First-principles data

We ran PBE0 on Rb4HgP2 (R-3m) and found that its calculated minimum direct energy gap is 2.161 eV.
We ran HSE06 on AlGa3N3As (Pm) (ε_biax = +2.4% in the (001) plane, all other strains zero) and found that its E(ε) − E(0) is 16.32 meV/atom and its average in-plane stress (tensile positive) is 7.655 GPa.
When MoIr2Zn (Cmmm) is calculated with mBEEF, the DOS near E_F (about ±0.4 eV) is 0.499 states/eV per atom.
When Cu2AgAsS4 (I-42m) is calculated with HSE06, the formation energy from the elements is -0.27 eV/atom.
When Al2GaP2As (P3m1) (at a pressure of 1 GPa) is calculated with GFN1-xTB (tight binding), the average volume per atom is 21.6 Å^3/atom.
When TaRh2Zn (Fm-3m) is calculated with rMS-RPBEl, the average volume per atom is 14.6 Å^3/atom.
We ran GGA-PBEsol on CsIF6 (R-3) (+2% biaxial strain in the (10-10) plane) and found that its E(ε) − E(0) is 0.930 meV/atom and its average in-plane stress (tensile positive) is 0.391 GPa.
When CSn3 (P3m1) is calculated with LDA (remark: doubtful: it includes the strain energy of another functional's geometry), the formation energy from the elements is 0.53 eV/atom.
We ran optB86b-vdW on RuV5Ge2 (P-4m2) and found that its average volume per atom is 13.1 Å^3/atom.
When zinc-blende beryllium selenide (F-43m) (-1.2% equibiaxial strain in (111)) is calculated with r²SCAN, the E(ε) − E(0) is 3.183 meV/atom and the average in-plane stress (tensile positive) is -2.444 GPa.
We ran TM on Al3GaInSb5 (Imm2) (remark: doubtful: it includes the strain energy of another functional's geometry) and found that its formation energy from the elements is -0.04 eV/atom.
When Pt4NbW3 (I4/mmm) is calculated with PET-MAD-S 1.6 (machine-learned potential), the average volume per atom is 15.5 Å^3/atom.
We ran PET-OMAD-S (machine-learned potential) on Cu3SrBa2O6 (C2/m) (+2.4% equibiaxial strain in (100)) and found that its E(ε) − E(0) is 10.93 meV/atom and its average in-plane stress (tensile positive) is 4.959 GPa.
We ran PET-MAD-S 1.6 (machine-learned potential) on Sc2HfIr2 (P-3m1) (+0.75% uniaxial strain along [11-20]) (remark: without LO-TO splitting) and found that its maximum zone-center phonon frequency (no LO-TO splitting) is 250 cm-1.
When SnFeF6 (R-3) is calculated with r²SCAN+SOC, the magnetization M is 0.50 μB/atom.
We ran AM05 on KOsF6 (potassium hexafluoroosmate(V)) (R-3) and found that its maximum local spin moment is 2.164 Bohr magnetons.
When MnSrCs2I2Br4 (I4/mmm) is calculated with LAK, the magnetization M is 0.50 μB/atom.
When AuAgIr2Y4C2 (I4/mmm) is calculated with HSE06, the average volume per atom is 19.3 Å^3/atom.
We ran BEEF-vdW on CdAu2 (Immm) and found that its DOS near E_F (about ±0.2 eV) is 0.297 states/eV per atom and its Fermi velocity averaged over the Fermi surface is 13.33 10⁵ m/s.
When Ga2InN2As (Cm) is calculated with r²SCAN, the average volume per atom is 15.9 Å^3/atom.
When ordered Hg0.2Zn0.8Te (I-4m2) (at a pressure of 4 GPa) is calculated with HSE06, the calculated minimum direct energy gap is 1.858 eV.
We ran GGA-PBEsol on Al2Cu2Pd2TiNb (P-4m2) and found that its formation energy from the elements is -0.45 eV/atom.
When Be6S5O (P31m) (+1.6% equibiaxial strain in (0001)) is calculated with mBEEF, the E(ε) − E(0) is 5.205 meV/atom and the average in-plane stress (tensile positive) is 4.085 GPa.
When Al2BNP2 (Cm) is calculated with GGA-PBEsol, the polycrystalline shear modulus in the Voigt-Reuss-Hill approximation is 80.20 GPa, the VRH Young's modulus is 200.7 GPa, the VRH Poisson's ratio is 0.251, the Vickers hardness H_V from an empirical formula is 12.11 GPa, the polycrystalline longitudinal elastic wave velocity v_l is 9.262 km/s and the polycrystalline transverse sound velocity is 5.338 km/s.
We ran r²SCAN+D3(BJ) on BiSb3S4F4 (Pm) and found that its maximum phonon frequency at Γ (simulation cell) is 353.9 cm-1.
We ran SOGGA on Be4HgSSe4 (R3m) (remark: doubtful) and found that its electron effective mass m* is 0.23 m_0.
When ZrTeH2 (R3m) is calculated with GGA-PBEsol (remark: without LO-TO splitting), the maximum zone-center phonon frequency (no LO-TO splitting) is 1255 cm-1.
We ran PET-OMat-S (machine-learned potential) on InAl4Sb5 (Imm2) and found that its incompressibility is 45 GPa.
When In4NP2As (Pmm2) is calculated with PET-OMAD-S (machine-learned potential), the incompressibility is 71 GPa.
When Sc2SnSe4 (C2/m) is calculated with r²SCAN, the unit cell dimension a is 15.37 Å, the unit-cell edge length b is 3.937 Å, the cell parameter along the c axis is 6.744 Å, the D_calc is 4.686 g/cc, the ⟨d_NN⟩ is 2.717 Å and the conventional unit cell angle β is 114.3 °.
When Mo3TaTi2 (Cmm2) is calculated with r²SCAN, the λ_ep is 1.040 and the mean free path l_e of conduction electrons at 300 K is 2.926 nm.
When Al2ZnAgSr (Imm2) is calculated with AM05, the DOS near E_F (about ±0.2 eV) is 0.492 states/eV per atom.